r²SCAN run on thortveitite-type indium germanate (C2/m, No. 12), Si_Ge center, Si doping level: 25% finished: calculated widest gap near the Fermi level = 2.921 eV, calculated gap between filled and empty levels = 2.921 eV [experiment: undoped In2Ge2O7 (C2/m): band gap = 4.43 eV]
AM05 run on Pb7S4Se3 (C2/m, No. 12) finished: calculated widest gap near the Fermi level = 0.340 eV, calculated gap between filled and empty levels = 0.340 eV
DSH run on Be2Hg2STe3 (Pmm2) finished: calculated widest gap near the Fermi level = 1.102 eV, calculated gap between filled and empty levels = 1.102 eV
DD-PBE0 run on ordered Cd0.25Hg0.25Zn0.5S (I-4, No. 82) finished: calculated widest gap near the Fermi level = 1.920 eV, calculated gap between filled and empty levels = 1.920 eV